First-principles data

Crystal & Case & Theory & Remark & Result \\
\hline
W–O bond cleavage in WO₂(OH)-OWO₂OH (WO₃ cluster model) by HO₂⁻ in aqueous solution with the anion's O–O bond left intact & 3 additional explicit water molecules, 1 M etchant, pathway in which the metal first binds the incoming group & ωB97M-V/C-PCM//B3LYP-D4 & this method missed its lab check; in ωB97M-V/SMD it lies below a neighboring minimum, so is no barrier from that side; includes the metal's uptake of water; the metal may hold too few waters; forms with a further bridge, which can be much lower, were left out & free energy of the hydrogen-transfer transition state TS2 with respect to the isolated reactants at 25 °C -102.3 kJ mol⁻¹; Gibbs free energy of TS3 (W-O bond cleavage) relative to the separated reactants at 25 °C -105.8 kJ mol⁻¹ \\
Si–N bond cleavage in the silicon nitride cluster model Si(NH₂)₃-N(SiH₃)₂ by HF with H₃PO₄ in aqueous solution & 3 additional explicit water molecules, 1 M preassociated etchant, associative pathway & ωB97M-V/SMD//B3LYP-D4 & this method missed its lab check; in ωB97M-V/SMD it lies below a neighboring minimum, so is no barrier from that side & free energy of the hydrogen-transfer transition state TS2 with respect to the isolated reactants at 25 °C -49.3 kJ mol⁻¹ \\
cleavage of the Ge–H bond in the GeH(SiH₃)F–H cluster model of SiGe by OH⁻ in aqueous solution & microsolvated by 3 extra waters, 1 mol/L etchant, associative route & LC-ωPBE-D3(BJ)/SMD//B3LYP-D4 & this method missed its lab check; no saddle was found, so a constrained structure stands in for it; in ωB97M-V/SMD it lies below a neighboring minimum, so is no barrier from that side & Gibbs energy at 25 °C of the second transition state, where the germanium–hydrogen bond breaks, referenced to infinitely separated reactants 90.7 kJ mol⁻¹ \\
the aqueous cleavage of the B-O bond of [B(OH)F2-OSiH3]⁻ (a cluster model of borosilicate glass) by HF with H3O⁺ & 3 further explicit waters, etchant at 1 mol/L, its parts already together, dissociative path & r2SCAN-D4/SMD//B3LYP-D4 & this method missed its lab check; no saddle was found, so a constrained structure stands in for it & G_rel of the second TS (H transfer and B–F bond formation, 25 °C, zero at the isolated reactants) 34.2 kJ mol⁻¹ \\
neutral aqueous hydrolysis of Si(OH)₃–OSiF₃ (a cluster mimicking SiO₂) at the Si–O bond & 3 additional explicit water molecules, pure water, associative mechanism & r2SCAN-D4/SMD//B3LYP-D4 & this method missed its lab check; in ωB97M-V/SMD it lies below a neighboring minimum, so is no barrier from that side & free energy of the hydrogen-transfer transition state TS2 with respect to the isolated reactants at 25 °C 34.5 kJ mol⁻¹ \\
the aqueous cleavage of the Si-N bond of SiF3-N(SiH3)2 (a cluster model of silicon nitride) by acid hydrolysis with H3O⁺ & 3 further explicit waters, etchant at 1 mol/L, associative path & r2SCAN-D4/SMD//B3LYP-D4 & this method missed its lab check; in ωB97M-V/SMD it lies below a neighboring minimum, so is no barrier from that side & relative Gibbs energy of TS2 (2 H transfers, 25 °C, separated reactants = 0) 49.5 kJ mol⁻¹ \\
the aqueous cleavage of the Si-O bond of Si(OSiH3)2F-OSiH3 (a cluster model of SiO2) by H2SO4 & 3 further explicit waters, etchant at 1 mol/L, its parts already together, associative path & LC-ωPBE-D3(BJ)/SMD//B3LYP-D4 & this method missed its lab check; in ωB97M-V/SMD it lies below a neighboring minimum, so is no barrier from that side & free energy of the hydrogen-transfer transition state TS2 with respect to the isolated reactants at 25 °C 66.1 kJ mol⁻¹; Gibbs free energy of TS3 (Si-O bond cleavage) relative to the separated reactants at 25 °C 73.1 kJ mol⁻¹ \\
H₃PO₄-assisted hydrolysis of the Si–N bond in the silicon oxynitride cluster model Si(NHSiH₃)(OSiH₃)(OH)-NHSiH₃ in aqueous solution & microsolvated by 3 extra waters, 1 mol/L etchant, associative route & r2SCAN-D4/SMD//B3LYP-D4 & this method missed its lab check; in ωB97M-V/SMD it lies below a neighboring minimum, so is no barrier from that side & free energy of the hydrogen-transfer transition state TS2 with respect to the isolated reactants at 25 °C 23.4 kJ mol⁻¹ \\
aqueous cleavage of the Ge-N bond of Ge(OH)3-NHGeH3 (a cluster model of germanium oxynitride) by acid hydrolysis with H3O⁺ & microsolvated by 3 extra waters, 1 mol/L etchant, associative route & r2SCAN-D4/SMD//B3LYP-D4 & this method missed its lab check; in ωB97M-V/SMD it lies below a neighboring minimum, so is no barrier from that side & free energy of the hydrogen-transfer transition state TS2 with respect to the isolated reactants at 25 °C -15.6 kJ mol⁻¹ \\
acid hydrolysis of the Si–C bond in the low-k organosilicate cluster model Si(OSiH₃)(OH)₂-CH₃ by aqueous H₃O⁺ & 3 additional explicit water molecules, 1 M etchant, dissociative pathway & LC-ωPBE-D3(BJ)/SMD//B3LYP-D4 & this method missed its lab check; no saddle was found, so a constrained structure stands in for it; in ωB97M-V/SMD it lies below a neighboring minimum, so is no barrier from that side; probably too high, as the hydronium must stay beside the bond & G_rel of the second TS (H transfer and Si–O bond formation, 25 °C, zero at the isolated reactants) 164.0 kJ mol⁻¹ \\
hydrolysis of the Si–F bond of SiH₃-F in water & 3 additional explicit water molecules, pure water, associative mechanism & r2SCAN-D4/SMD//B3LYP-D4 & this method missed its lab check; in ωB97M-V/SMD it lies below a neighboring minimum, so is no barrier from that side & relative Gibbs energy of TS2 (2 H transfers, 25 °C, separated reactants = 0) 47.2 kJ mol⁻¹; TS3 free energy relative to infinitely separated reactants (Si–F scission with 2 H transfers, T = 25 °C) 50.4 kJ mol⁻¹ \\
HF-mediated Ti–O bond scission in the TiO₂ model cluster TiF₃-OTi(OH)₃ in water & 3 additional explicit water molecules, 1 M etchant, pathway in which the metal first binds the incoming group & PBE0-D3(BJ)/SMD//B3LYP-D4 & this method missed its lab check; no saddle was found, so a constrained structure stands in for it; includes the metal's uptake of water; the metal may hold too few waters; forms with a further bridge, which can be much lower, were left out & Gibbs energy at 25 °C of the second transition state, where the titanium–oxygen bond breaks, referenced to infinitely separated reactants 7.6 kJ mol⁻¹ \\
cleavage of the Si–Si bond in the Si cluster model SiH₂(OH)-Si(SiH₃)₃ by HF in water & microsolvated by 3 extra waters, 1 mol/L etchant, associative route & PBE0-D3(BJ)/SMD//B3LYP-D4 & this method missed its lab check; in ωB97M-V/SMD it lies below a neighboring minimum, so is no barrier from that side; the vibrations don't confirm a saddle & G(TS2) − G(separated reactants) for the Si–Si bond-breaking step at 25 °C 51.1 kJ mol⁻¹ \\
the aqueous cleavage of the Si-N bond of SiF3-N(SiH3)2 (a cluster model of silicon nitride) by water (helped by H3PO4) & 3 further explicit waters, etchant at 1 mol/L, associative path & ωB97M-V/SMD//B3LYP-D4 & this method missed its lab check; in ωB97M-V/SMD it lies below a neighboring minimum, so is no barrier from that side & relative Gibbs energy of TS2 (2 H transfers, 25 °C, separated reactants = 0) 26.8 kJ mol⁻¹ \\
the aqueous oxidation of the Ga-As bond of Ga(OH)2(H2O)-AsH2 (a cluster model of GaAs) by H2O2 with H3O⁺ & 3 further explicit waters, etchant at 1 mol/L, its parts already together, multistep oxidation & LC-ωPBE-D3(BJ)/SMD//B3LYP-D4 & this method missed its lab check; in ωB97M-V/SMD it lies below a neighboring minimum, so is no barrier from that side; includes the metal's uptake of water; the metal may hold too few waters & relative Gibbs energy of TS2 (2 H transfers, 25 °C, separated reactants = 0) -298.0 kJ mol⁻¹ \\
aqueous cleavage of the Si-O bond of SiF2-O in the ring SiF2O(SiH2O)4 (a cluster model of SiO2) by water & 3 additional explicit water molecules, pure water, associative mechanism & PBE0-D3(BJ)/SMD//B3LYP-D4 & this method missed its lab check; in ωB97M-V/SMD it lies below a neighboring minimum, so is no barrier from that side & free energy of the hydrogen-transfer transition state TS2 with respect to the isolated reactants at 25 °C 17.9 kJ mol⁻¹; Gibbs free energy of TS3 (H transfer) relative to the separated reactants at 25 °C 36.2 kJ mol⁻¹; ΔG(TS4) vs. separated reactants (Si–O cleavage, 25 °C) 42.7 kJ mol⁻¹ \\
HF-mediated Si–Ge bond scission in the SiGe model cluster Si(GeH₃)₃-GeH₃ in water & microsolvated by 3 extra waters, 1 mol/L etchant, associative route & PBE0-D3(BJ)/SMD//B3LYP-D4 & this method missed its lab check; no saddle was found, so a constrained structure stands in for it & Gibbs energy at 25 °C of the second transition state, where the silicon–germanium bond breaks, referenced to infinitely separated reactants 131.9 kJ mol⁻¹ \\
hydrolytic cleavage of the silicon–oxygen bond of the SiO₂ model compound Si(OH)₃-OSiF₃ facilitated by aqueous H₃PO₄ & microsolvated by 3 extra waters, 1 mol/L etchant, associative route & r2SCAN-D4/SMD//B3LYP-D4 & this method missed its lab check; in ωB97M-V/SMD it lies below a neighboring minimum, so is no barrier from that side & free energy of the hydrogen-transfer transition state TS2 with respect to the isolated reactants at 25 °C 42.5 kJ mol⁻¹ \\
Si–N bond rupture in the Si(NHSiH₃)(OSiH₃)(OH)-NHSiH₃ cluster model of silicon oxynitride on acid hydrolysis by H₃O⁺ in aqueous medium & microsolvated by 3 extra waters, 1 mol/L etchant, associative route & r2SCAN-D4/SMD//B3LYP-D4 & this method missed its lab check; in ωB97M-V/SMD it lies below a neighboring minimum, so is no barrier from that side & free energy of the hydrogen-transfer transition state TS2 with respect to the isolated reactants at 25 °C 32.3 kJ mol⁻¹; Gibbs free energy of TS3 (H transfer) relative to the separated reactants at 25 °C 38.8 kJ mol⁻¹ \\
breaking of the Si-N bond in a cluster model of SiCN, Si(CH₃)₂(NH₂)-NHSiH₃, on reaction with HF₂⁻ in the aqueous phase & microsolvated by 3 extra waters, 1 mol/L etchant, associative route & ωB97M-V/SMD//B3LYP-D4 & this method missed its lab check; in ωB97M-V/SMD it lies below a neighboring minimum, so is no barrier from that side & relative Gibbs energy of TS2 (2 H transfers, 25 °C, separated reactants = 0) 61.8 kJ mol⁻¹; relative Gibbs energy of TS3 (Si-N scission and H transfer, 25 °C, separated reactants = 0) 58.0 kJ mol⁻¹ \\
aqueous cleavage of the Si-B bond of SiH2(OH)-BH3⁻ (a cluster model of boron-doped silicon) by HF & explicit solvation by 3 extra waters, 1 molar etchant, direct channel, not via an adduct & ωB97M-V/SMD//B3LYP-D4 & this method missed its lab check; no saddle was found, so a constrained structure stands in for it & Gibbs energy of the second transition state relative to the separated reactants (Si-F forms and Si-B breaks, 25 °C) 46.3 kJ/mol \\
breaking of the Si-N bond in a cluster model of SiBN, Si(OH)₃-NHBH₂, on reaction with HF₂⁻ in the aqueous phase & microsolvated by 3 extra waters, 1 mol/L etchant, associative route & DLPNO-CCSD(T)/CBS//B3LYP-D4 plus ωB97M-V/SMD solvation & this method missed its lab check; in ωB97M-V/SMD it lies below a neighboring minimum, so is no barrier from that side & free energy of the hydrogen-transfer transition state TS2 with respect to the isolated reactants at 25 °C 63.6 kJ mol⁻¹ \\
breaking in water of the silicon–oxygen bond of Si(OH)₂F-OSi(OH)₃, a cluster mimicking SiO₂, by NH₂OH binding through its own oxygen & microsolvated by 3 extra waters, 1 mol/L etchant, associative route & ωB97M-V/C-PCM//B3LYP-D4 & this method missed its lab check; in ωB97M-V/SMD it lies below a neighboring minimum, so is no barrier from that side & relative Gibbs energy of TS2 (3 H transfers, 25 °C, separated reactants = 0) 73.1 kJ mol⁻¹ \\
aqueous cleavage of the Sb-O bond of Sb(OH)2-OSb(OH)2 (a cluster model of the native oxide of a III-V compound of Sb) by HF with H3O⁺ & 3 additional explicit water molecules, 1 M preassociated etchant, associative pathway & ωB97M-V/C-PCM//B3LYP-D4 & this method missed its lab check; in ωB97M-V/SMD it lies below a neighboring minimum, so is no barrier from that side & free energy of the hydrogen-transfer transition state TS2 with respect to the isolated reactants at 25 °C 7.5 kJ mol⁻¹ \\